wurtzite GaSb (P63mc), -1.5% uniaxial strain along [11-20], other dimensions held; PW91 (remark: doubtful: differences from other cells or methods may come from unequal k-meshes, smearings or other settings); lowest optical phonon at the zone centre (negative if imaginary) 41.70 cm⁻¹